crystal & case & theory & remark & energy relative to the polar orthorhombic Pca2_1 film [meV per formula unit] \\
\hline
t-ZrO$_2$:La (P42/nmc) with 12.5% La on the cation sublattice and 3.12% charge-compensating V_O on the O sublattice & clamped to the polar phase's (111) plane at 0% biaxial strain, in its own lowest orientation, one quasi-random Zr28La4O62 cell & r2SCAN & the same calculation in r2SCAN+rVV10 missed its lab check; the polar phase is strongly distorted & -23.5 \\
P42/nmc tetragonal HfO$_2$ containing 6.25% lanthanum and 6.25% tantalum on the metal sites & clamped to the polar phase's (001) plane at -2% biaxial strain, in its own lowest orientation, one quasi-random Hf28La2Ta2O64 cell & HSE06 on r2SCAN+rVV10 geometries & the same calculation in r2SCAN+rVV10 missed its lab check; the tetragonal cell is distorted, and is tetragonal only on average & 7.3 \\
monoclinic (P21/c) HfO2 with Ce on 12.5% of the cation sites & clamped to the polar phase's (111) plane at +2% biaxial strain, in its own lowest orientation, one quasi-random Hf28Ce4O64 cell & PBEsol & not checked against measurements & -0.2 \\
(Y, Nb) co-doped monoclinic ZrO$_2$ (P21/c) with 6.25% Y and 6.25% Nb on the cation sites & clamped to the polar phase's (001) plane at +2% biaxial strain, in its own lowest orientation, one quasi-random Zr28Y2Nb2O64 cell & LDA & not checked against measurements & -64.4 \\
Ti-doped antipolar orthorhombic Pbca ZrO$_2$ with 12.5% of the cation sites occupied by Ti & clamped to the polar phase's (001) plane at -2% biaxial strain, in its own lowest orientation, one quasi-random Zr28Ti4O64 cell & LDA & not checked against measurements & -36.0 \\
polar orthorhombic (Pca21) HfO2 with Mg on 6.25% of the cation sites and compensating vacancies on 3.12% of the O sites & clamped to the polar phase's (001) plane at -2% biaxial strain, in its own lowest orientation, one quasi-random Hf30Mg2O62 cell & PBEsol & not checked against measurements & -25.2 \\
t-HfO$_2$:Er (P42/nmc) with 6.25% Er on the cation sublattice and 1.56% charge-compensating V_O on the O sublattice & clamped to the polar phase's (111) plane at -2% biaxial strain, in its own lowest orientation, one quasi-random Hf30Er2O63 cell & HSE06 on r2SCAN+rVV10 geometries & the same calculation in r2SCAN+rVV10 missed its lab check; the tetragonal cell is distorted, and is tetragonal only on average & 4.5 \\
polar o-ZrO$_2$ with 6.25% of the cations replaced by Mg and 3.12% of the O sites left vacant as compensation & clamped to the polar phase's (001) plane at 0% biaxial strain, in its own lowest orientation, one quasi-random Zr30Mg2O62 cell & r2SCAN & not checked against measurements; the polar phase is strongly distorted; the best-oriented polar phase is strongly distorted & -1.9 \\
antipolar Pbca-Hf$_{0.5}$Zr$_{0.5}$O$_2$ with 6.25% of the host cations replaced by barium and 3.12% of the oxygen sites left vacant to compensate & clamped to the polar phase's (111) plane at -2% biaxial strain, in its own lowest orientation, one quasi-random Hf15Zr15Ba2O62 cell & PBEsol & not checked against measurements & -33.9 \\
Ti-doped antipolar orthorhombic Pbca Hf$_{0.5}$Zr$_{0.5}$O$_2$ with 12.5% of the cation sites occupied by Ti & clamped to the polar phase's (001) plane at +2% biaxial strain, in its own lowest orientation, one quasi-random Hf14Zr14Ti4O64 cell & HSE06 on r2SCAN+rVV10 geometries & not checked against measurements & 17.6 \\
monoclinic (P21/c) ZrO2 with Lu on 6.25% of the cation sites and compensating vacancies on 1.56% of the O sites & clamped to the polar phase's (001) plane at 0% biaxial strain, in its own lowest orientation, one quasi-random Zr30Lu2O63 cell & HSE06 on r2SCAN+rVV10 geometries & not checked against measurements & -47.4 \\
ZrO$_2$, o-phase, Pbca, antipolar & clamped to the polar phase's (011) plane at 0% biaxial strain, in its own lowest orientation & PBEsol & not checked against measurements & -10.8 \\